{"compound": "TeSe2", "space_group": "C2", "method": "r²SCAN+rVV10", "hole effective mass at 7° from the normal to the ab plane [mₑ]": 0.21, "effective mass of holes in the b direction [mₑ]": 0.39, "m_h* (7° from a) [mₑ]": 0.47}
{"compound": "C₂H₇GdO₈S", "space_group": "P1̄", "method": "r²SCAN+rVV10", "m_h* (13° from a) [mₑ]": 13, "hole effective mass at 15° from the c axis [mₑ]": 33}
{"compound": "SnUTe₄", "space_group": "Cmc2₁", "method": "r²SCAN+rVV10", "effective mass of holes in the b direction [mₑ]": 0.66, "hole effective mass along [001] [mₑ]": 0.78, "hole eff. mass (a direction) [mₑ]": 1.3}
{"compound": "low-temperature lithium arsenate", "method": "r2SCAN", "hole eff. mass (a direction) [mₑ]": 3.7, "hole effective mass along [001] [mₑ]": 5.2, "effective mass of holes in the b direction [mₑ]": 5.7}
{"compound": "WLiRbO₄", "space_group": "Cc", "method": "r2SCAN", "hole effective mass along [001] [mₑ]": 4.4, "effective mass of holes in the b direction [mₑ]": 12, "hole effective mass along a* [mₑ]": 23}
{"compound": "ZrHf₃Sr₄O₁₂", "space_group": "P1̄", "method": "r2SCAN", "m_h* (12° from a) [mₑ]": 3.5, "hole effective mass at 6° from the c axis [mₑ]": 4.2, "m_h* (12° from b*) [mₑ]": 4.5}
{"compound": "Sn₂Cd₂KCs₃", "space_group": "Pm", "method": "r2SCAN", "hole eff. mass (7° from [101̄]) [mₑ]": 1.5, "effective mass of holes in the b direction [mₑ]": 2.9, "hole eff. mass (11° from [101]) [mₑ]": 3.9}
{"compound": "C₆H₇NO₃S", "space_group": "Pca2₁", "method": "r²SCAN+rVV10", "hole effective mass along [001] [mₑ]": 11, "hole eff. mass (a direction) [mₑ]": 14}
{"compound": "AgSb2F11", "space_group": "I4/mcm", "method": "r2SCAN", "in-plane (ab) hole effective mass [mₑ]": 17, "hole effective mass along [001] [mₑ]": 9.6}
{"compound": "RhScPm₂O₆", "space_group": "P2₁/c", "method": "r2SCAN", "hole eff. mass (23° from [101]) [mₑ]": 3.5, "effective mass of holes in the b direction [mₑ]": 3.5, "hole eff. mass (12° from [101̄]) [mₑ]": 4.3}
{"compound": "Na2HgMnBr6", "space_group": "R3", "method": "r²SCAN+U+rVV10", "in-plane (ab) hole effective mass [mₑ]": 1.3, "hole effective mass along [001] [mₑ]": 0.98}
{"compound": "C₁₄H₆N₄O₇", "space_group": "P2₁", "method": "r²SCAN+rVV10", "effective mass of holes in the b direction [mₑ]": 26, "m_h* (3° from a) [mₑ]": 39}